Crystal & Symmetry & Case & Method & Remark & Result \\
\hline
wurtzite gallium(III) nitride & P6_3mc, no. 186 & N_{i}, total magnetic moment 1 μB for q = +2 and 2 μB for q = +1 & HSE06 hybrid DFT & such values missed their lab check & emission linewidth at 0 K for electron capture by the +2 charge state 0.53 eV \\
monoclinic hafnium dioxide & P2_1/c, no. 14 & H_{i}-Al_{Hf}, M_tot = 1 μ_B at q = -1, M_tot = 0 μ_B at q = -2, metastable state at q = -2 & DD-r²SCAN & one charge is never the lowest (negative U); a lower electronic state was found; depends on the cell's size; the host also self-traps holes; such values missed their lab check & photoluminescence linewidth at 0 K for recombination of a valence-band hole with the defect in charge state -2 0.50 eV \\
diamond cubic elemental silicon & - & Cr_{Si}, total magnetic moment 2 μB for q = 0 and 3 μB for q = -1 & DD-r²SCAN & may be a broken-symmetry spin state; such values missed their lab check & photoluminescence linewidth at 0 K for recombination of a valence-band hole with the defect in charge state -1 0.11 eV \\
beta-trisilicon tetranitride & - & Os_{Si}, M_tot = 2 μ_B at q = -4, M_tot = 1 μ_B at q = -5, metastable state at q = -5 & r2SCAN meta-GGA & one charge is never the lowest (negative U); the spin is unsure; an unsure charge correction; such values missed their lab check & photoluminescence linewidth at 0 K for recombination of a valence-band hole with the defect in charge state -5 0.46 eV \\
zincblende SiGe & F-43m, no. 216 & V_{Ge}, ordered-alloy cell, N↑ − N↓ equivalent to 1 μB with defect charge -1 and 2 μB with defect charge -2 & HSE06 hybrid DFT & the same atoms are lower as another defect; the spin is unsure; such values missed their lab check & photoluminescence linewidth at 0 K for recombination of a valence-band hole with the defect in charge state -2 0.10 eV \\
4H-SiC & P63mc & Ni on Si's site, on the hexagonal site of Si, net spin 2 μB at charge 0 and 3 μB at charge -1 & DD-r²SCAN & such values missed their lab check & emission linewidth at 0 K for electron capture by the 0 charge state 0.36 eV; photoluminescence linewidth at 0 K for recombination of a valence-band hole with the defect in charge state -1 0.34 eV \\
monoclinic zirconium oxide & - & S_{O}, O site with Zr coordination number 3 and average bond distance 2.09 Å, supercell moment 1 μB for charge +1, 0 μB for charge 0 & DD-r²SCAN & it has rearranged away from the named sites; one charge is never the lowest (negative U); the host also self-traps holes; such values missed their lab check & photoluminescence linewidth at 0 K for recombination of a valence-band hole with the defect in charge state 0 0.46 eV \\
α-Al2O3 & R-3c & interstitial Ir, net spin 0 μB at charge +1 and 1 μB at charge 0 & DD-r²SCAN & one charge is never the lowest (negative U); such values missed their lab check & emission linewidth at 0 K for electron capture by the +1 charge state 0.69 eV; photoluminescence linewidth at 0 K for recombination of a valence-band hole with the defect in charge state 0 0.67 eV \\
indium gallium zinc oxide & P2/m, no. 10 & Co_{Ga}, ordered cations, spin moment of 4 μB in the 0 charge state and 3 μB in the -1 charge state & r2SCAN meta-GGA & such values missed their lab check & photoluminescence linewidth at 0 K for recombination of a valence-band hole with the defect in charge state -1 0.43 eV \\